Computed values

According to DFT-r2SCAN, a neutral V<sub>Se</sub> center in chalcopyrite copper indium selenide [#122] (Se-rich) has a unrelaxed formation energy of 3.48 eV and a change of net moment of 0.0 μB.
According to r²SCAN with HSE06 band edges, a V<sub>F</sub> center in BaCuSeF [#129] (in the growth that favours it most) has a formation energy with Fermi level in mid gap of 1.96 eV.